DFT-r2SCAN run on tetragonal Ni3RuGa4 (P4/mmm) finished: real dielectric function ε_1(633 nm) = -2.2, imaginary part of the dielectric constant at a wavelength of 633 nm = 16
DFT-r2SCAN run on cubic MgCuAu2 (Fm-3m) finished: unscreened free-carrier plasma energy ħω_p = 8.72 eV, plasmonic FOM (−Re ε/Im ε) at 633 nm = 2.2, solar absorptance α_s (opaque) = 17 %, visible light transmission (VLT) through a 10 nm film = 37 %, average interband dielectric loss factor ε″ over the 800–2500 nm band = 20
DFT-r2SCAN run on La5Au3Al17 (I4mm) finished: unscreened free-carrier plasma energy ħω_p = 2.16 eV, minimum unscreened plasma energy over polarizations = 1.72 eV, position of the lowest plasmon resonance = 13.32 eV, plasmonic FOM (−Re ε/Im ε) at 633 nm = 0.13, solar absorptance α_s (opaque) = 37 %, visible light transmission (VLT) through a 10 nm film = 19 %
DFT-r2SCAN run on trigonal ScPd2ZnAl2 (P-3m1) finished: ε_2^inter(3 eV) = 10, ε_2^inter(5 eV) = 7.3